Crystal  Symmetry  Method  Remark  K/G  Longitudinal speed of sound [km s⁻¹]  S-wave velocity VS [km s⁻¹]  Average speed of sound [km s⁻¹]  Debye temperature [K]  Minimum lattice contribution to the thermal conductivity [W/(m·K)]
cubic As7Mn6Ni16  Fm-3m, #225  DFT-r2SCAN  metallic, and in good metals electrons carry most of the heat  2.30  5.71  3.00  3.35  432  1.2
spinel MgTe4Y2  -  r²SCAN+rVV10  -  3.08  3.63  1.73  1.94  177  0.37
monoclinic Ag2F3  C2/c, #15  DFT-r2SCAN  -  4.39  3.35  1.40  1.58  193  0.57
rhombohedral AuPt2Sr4  R-3m, #166  DFT-r2SCAN  metallic, and in good metals electrons carry most of the heat  2.43  2.91  1.50  1.68  163  0.35
tetragonal InPt2SbTi2  I-42d, #122  DFT-r2SCAN  -  2.50  4.72  2.41  2.70  297  0.73
triclinic Bi2Cl7Tl  P-1, #2  r²SCAN+rVV10  -  2.35  2.51  1.31  1.46  143  0.31
SmMnSbO  P4/nmm  DFT-r2SCAN  -  1.88  4.13  2.30  2.56  280  0.65
C12H16N2O12  P-1  r²SCAN+rVV10  -  2.09  4.56  2.46  2.75  400  1.3
monoclinic Te6V2Zr  C2/m, #12  r²SCAN+rVV10  metallic, and in good metals electrons carry most of the heat  1.81  2.90  1.64  1.82  180  0.38
rhombohedral AgAuBaZn  R3m, #160  DFT-r2SCAN  metallic, and in good metals electrons carry most of the heat  2.48  3.06  1.56  1.75  176  0.39
monoclinic K3MnO3  P21/c, #14  r²SCAN+U  -  2.24  4.83  2.56  2.86  324  0.80
triclinic C32H20N4  P-1, #2  r²SCAN+rVV10  -  2.66  3.81  1.91  2.14  295  0.91
orthorhombic CaPdSi  Imm2, #44  DFT-r2SCAN  metallic, and in good metals electrons carry most of the heat  2.14  5.37  2.88  3.22  359  0.87
orthorhombic AlCa4Sn3  Pmm2, #25  DFT-r2SCAN  metallic, and in good metals electrons carry most of the heat  1.48  4.57  2.73  3.02  289  0.58
rhombohedral C18La11Mn3  R-3, #148  DFT-r2SCAN  -  2.15  5.39  2.89  3.22  375  0.95
monoclinic C3Mo2Ti2  C2/m, #12  DFT-r2SCAN  metallic, and in good metals electrons carry most of the heat  1.52  8.11  4.80  5.32  706  2.0
monoclinic PdRh3Sn4  Pm, #6  DFT-r2SCAN  metallic, and in good metals electrons carry most of the heat  2.99  4.26  2.05  2.31  258  0.66
monoclinic C3H5BrN2O  P21/c, #14  r²SCAN+rVV10  -  2.60  3.35  1.69  1.89  254  0.76
monoclinic lutetium orthoniobate  C2/m, #12  DFT-r2SCAN  -  3.77  5.75  2.55  2.88  349  1.0
triclinic BaCuO7P2  P-1, #2  DFT-r2SCAN  -  1.98  5.00  2.75  3.06  388  1.1
triclinic Al2S3SeZn  P1, #1  DFT-r2SCAN  -  1.65  5.30  3.07  3.41  364  0.82
orthorhombic Ge4NiY2  Amm2, #38  DFT-r2SCAN  metallic, and in good metals electrons carry most of the heat  1.65  5.02  2.91  3.23  358  0.84
tetragonal Au2CaF8  I422, #97  DFT-r2SCAN  -  2.16  3.31  1.77  1.97  238  0.62
tetragonal Mn2NiZr3  P4/mmm, #123  DFT-r2SCAN  metallic, and in good metals electrons carry most of the heat  2.07  4.87  2.64  2.95  335  0.82
monoclinic H2KO3PS  Cm, #8  DFT-r2SCAN  -  1.72  4.54  2.60  2.89  354  0.92
Y3Ag  P4/mmm  DFT-r2SCAN  metallic, and in good metals electrons carry most of the heat  1.62  4.10  2.38  2.64  256  0.52
tetragonal B2Fe2Ho  I4/mmm, #139  DFT-r2SCAN  metallic, and in good metals electrons carry most of the heat  1.54  5.68  3.35  3.71  489  1.3
orthorhombic Al5CuIrLa  Imm2, #44  DFT-r2SCAN  metallic, and in good metals electrons carry most of the heat  1.71  5.45  3.13  3.47  394  0.95
hexagonal HfTi2Zr6  P6/mmm, #191  DFT-r2SCAN  metallic, and in good metals electrons carry most of the heat  1.84  4.99  2.80  3.12  334  0.76
LaTe2  P4/nmm  r²SCAN+rVV10  metallic, and in good metals electrons carry most of the heat  2.09  3.74  2.02  2.26  212  0.43
TaFeSi  Pnma  DFT-r2SCAN  metallic, and in good metals electrons carry most of the heat  1.72  5.68  3.25  3.61  450  1.2
tetragonal Ge2SiV5  I4/mcm, #140  DFT-r2SCAN  metallic, and in good metals electrons carry most of the heat  1.28  6.87  4.25  4.69  587  1.5